Task: estimate the DFT-LDA result for a sheet of HgGeBrCl5 (remark: doubtful: it includes the strain energy of another functional's geometry).
Answer: mixing enthalpy ΔH_mix with respect to HgGeCl6 and HgGeBr6 in the same 2D structure -1.030 meV per atom